Compound  Symmetry  Theory  Bulk modulus B0 [GPa]
HfAl2P2Se2  P-3m1  r2SCAN  30
GeTa2O6  Cc  r2SCAN  133
Ba11Bi4Te5  Cc  r2SCAN+rVV10  29
Ba16CrV7F48  P-1  r2SCAN+U  39